{"compound": "P63/mmc Nb2AlC(0001) on R-3c GaF3(0001), fit 2", "method": "r²SCAN+rVV10", "remark": "this method failed a lab check: work of separation", "interfacial work of separation [J m-2]": 3.00}